First-principles data

Formula  Method  Nearest-neighbor W distance at the saddle point of the minimum-barrier hop [angstrom]  Adatom height at the transition state of the easiest hop, relative to the clean surface's outermost atom [angstrom]  q<sub>Bader</sub>(TS), lowest-barrier hop [e]  Adatom spin moment magnitude (Hirshfeld) at the lowest-barrier hopping saddle point [Bohr magnetons]
isolated Ir adatom on W(110) under 3% biaxial compressive strain  r2SCAN+rVV10  2.39  1.94  -0.79  0.00